Simulation summary

With transition-state theory on ωB97M-V//r2SCAN+rVV10, we obtain for the reaction O-H* + Hf(NEtMe)4 → O-Hf(NEtMe)3* + HNEtMe (Hf(NEtMe)4 = tetrakis(ethylmethylamido)hafnium) at a full inhibitor layer of (dimethylamino)trimethylsilane (bound by SiMe3(NMe2) + H* → SiC3H9* + C2H7N; 2.8 per nm²) on amorphous SiO2 with 4.1 OH per nm² (1.45 nm² cell, gas at 10 Pa) (remark: not checked against measurements; an unconfirmed saddle; one patch of a glass that a learned potential made; the slab has a lower form; with estimated vibrations) a Arrhenius activation energy of the reaction from the adsorbed state (250 °C) of 1.64 eV, a log10 of the rate constant of the reaction from the adsorbed state in s⁻¹ (250 °C) of -7.1, a log10 of the reverse rate constant in s⁻¹ (250 °C) of 6.7 and a log10 of the reaction probability per collision (250 °C) of -20.0.
Calculations on the 96 O atoms in melt-quenched amorphous InGaZnO4 (quench rate 270 K/ps) (defect-free, quenched sample 1) with DFT-r2SCAN (remark: not checked against measurements; a learned potential made the glass) yield a mean initial-state O 1s binding-energy shift (of the 9 bonded to 1 In, 1 Ga and 2 Zn, relative to the mean of all) of 0.17 eV and a mean initial-state O 1s binding-energy shift (of the 5 bonded to 1 In and 3 Zn, relative to the mean of all) of 0.15 eV.
With PBEsol ΔSCF on r2SCAN+rVV10 geometries, we obtain for a surface Hf atom (bonded to 6 O, and to N of the adsorbate; 3.0 Å below the adsorbate-free surface's top heavy atom) beside reacted Hf(NMe2)4 (turned into C8H25HfN4 (with H from the slab, on Hf and O)) on amorphous HfO2 with 6.7 OH per nm² (coverage 0.84 per nm²) (remark: its lab check passed, but had no case like this; one small patch, and a learned potential made the glass; its calibration, in a metal, may not carry over; other products may be lower; less sure for a transition metal in a compound) a core-level Hf 4f7/2 binding energy (from the vacuum level of the adsorbate-free surface, calibrated to one measured line) of 20.61 eV.
Calculations on the detachment of trimethylenemethane from Ru(tmm)(CO)2 to form Ru(CO)2 on Ru(10-15) (reactant and both products adsorbed) (tmm: trimethylenemethane) with optB88-vdW//rev-vdW-DF2 (remark: this method puts whole depositions too far uphill) yield a reaction energy (each species adsorbed separately) of -0.16 eV.